Simulation summary

Task: estimate the DFT (LDA) result for SnAlCa6O2 (Fm-3m, no. 225).
Answer: N(E) within ~0.2 eV of E_F 0.646 states/eV per atom

Task: estimate the DFT (r2SCAN) result for NbTlNa2O4 (I-42m, no. 121).
Answer: cell volume per atom 16.4 Å^3/atom

Task: estimate the DFT-PBEsol result for Pd2Yb (Fd-3m, no. 227).
Answer: polycrystalline P-wave velocity 3.876 km/s, transverse sound velocity v_t of the polycrystalline aggregate 1.965 km/s and elastic Debye temperature θ_D 252.2 K

Q: What does DFT (r2SCAN) give for NiIrFeNb (Pmmm, no. 47) (spins up-up-down)?
A: The net magnetization is 0.18 μB/atom.

Q: What does MN15-L give for Al3Ga2NAs4 (R3m, no. 160)?
A: The computed band-gap energy is 0.18 eV.

Task: estimate the TASK result for Fe5Si7 (I4mm, no. 107) (-3% biaxial strain in the (001) plane).
Answer: N(E) within ~0.4 eV of E_F 0.482 states/eV per atom, electron spin polarization in an energy window around E_F -61.27 % and largest local magnetic moment (spin contribution) 1.514 μ_B

Q: What does DFT-PBEsol give for LaAgRb2Cl6 (Fm-3m, no. 225)?
A: The density is 3.354 g/cm³, the mean nearest-neighbour distance is 2.892 angstrom, the a-axis length is 10.77 angstrom and the mean distance between the rubidium site and the 12 closest atoms is 3.807 angstrom.

Task: estimate the DFT (r2SCAN) result for In3AlGaPAs4 (C2) (-3% biaxial strain in the (100) plane).
Answer: cell volume per atom 24.7 Å^3/atom